formula, system, functional, remark, highest Hirshfeld spin population among the chlorine atoms, Hirshfeld spin population of the amido group
gaseous IrCl3(NH2)⁻, "triplet, anion of: amidotrichloroiridium", ωB97X-D3(BJ), a ground state's spin is unsure, 0.10, 0.31